{"formula": "OH-terminated amorphous SiO2 (4.1 OH nm⁻²)", "case": "bis(ethylcyclopentadienyl)ruthenium adsorbed on a full inhibitor layer of benzotriazole (bound by benzotriazole + OH* → C6H4N3* + H2O; 2.1 per nm²), less one molecule per cell,, surface cell area 1.45 nm²", "xc": "r2SCAN+rVV10", "remark": "a better pose may have been missed; one patch of a glass that a learned potential made; the reference layer relaxed to a lower form; the slab has a lower form", "minimum H(molecule)–O(surface) distance [angstrom]": 2.31, "precursor Ru height above the top non-hydrogen atom of the undisturbed layer [angstrom]": 0.9, "Q_Bader(adsorbate) [e]": 0.01}